DFT results

- indium zinc oxide (amorphous, 1 In per 1 Zn), O atom (bonded to 4 In; 3.55 Å from the defect) at interstitial H (charge -1; as a hydroxyl; nearest metals Zn at 2.3 Å, In at 2.5 Å, In at 2.6 Å, In at 2.8 Å and In at 2.8 Å): LAK on r2SCAN geometries (remark: such values missed their lab check; a learned potential made the glass; metals trap two of the electrons, and in HSE06 such forms are almost never as stable as charge +1; includes a lasting rearrangement of the glass) nuclear quadrupole coupling constant C_Q of ¹⁷O -3.62 MHz
- GeSi3 in P-4m2, #115, Ru atom occupying a Si lattice site, ordered alloy, Wyckoff 1c, site coordination 4 Si, d_avg = 2.36 Å, all Δμ = 0 vs. the pure elements: rev-vdW-DF2 with HSE06 band edges (remark: not checked against measurements) formation energy (E_F = E_g/2) 0.90 eV, favoured charge state with the Fermi energy at the middle of the band gap 0.00 e